Simulation summary

With r2SCAN+D3(BJ), we obtain for a two-dimensional structure of GeCrTe3 in No. 148 (2 layers) a hole effective mass (harmonic mean over directions) of 0.238 m₀ and a largest atomic spin magnetic moment of 3.317 μ_B. Calculations on SnSi4GeC6 in No. 8 with GFN1-xTB (tight binding) yield a hole effective mass (harmonic mean over directions) of 0.886 m₀ and an energy of mixing ΔE_mix (reference states: SnSi5C6 and SnGe5C6, both in space group Cm) of -46.26 meV per atom. With PBEsol, we obtain for NaLiTaNbO6 in R3 (remark: doubtful) a hole effective mass (harmonic mean over directions) of 2.969 m₀. Calculations on a two-dimensional structure of magnesium indium selenide in No. 166 (1 layer) with PBEsol+D3 yield a hole effective mass (harmonic mean over directions) of 1.086 m₀. With rev-vdW-DF2, we obtain for H5P3O10 in No. 2 (remark: doubtful) a hole effective mass (harmonic mean over directions) of 7.114 m₀. Calculations on CdZn3Te3Se in No. 160 with optB88-vdW yield a hole effective mass (harmonic mean over directions) of 0.167 m₀. Calculations on Ge2Sn3SiN8 in No. 5 with LDA (remark: doubtful) yield a hole effective mass (harmonic mean over directions) of 1.427 m₀. With PBEsol, we obtain for zinc metastannate in No. 12 (remark: doubtful) a hole effective mass (harmonic mean over directions) of 1.620 m₀. Calculations on Pd2LiAsO4 in No. 129 with PBE yield a hole effective mass (harmonic mean over directions) of 1.107 m₀. With PBE+D3(BJ), we obtain for MoWS4 in No. 8 a hole effective mass (harmonic mean over directions) of 0.665 m₀. Calculations on a two-dimensional structure of PbZnCl6 with LDA yield a hole effective mass (harmonic mean over directions) of 1.174 m₀. With PBEsol, we obtain for Cs4Si2AsP3 in No. 8 a hole effective mass (harmonic mean over directions) of 0.699 m₀ and an energy of mixing ΔE_mix (reference states: Cs2SiP2 and Cs2SiAs2, both in space group Ibam) of 1.149 meV per atom.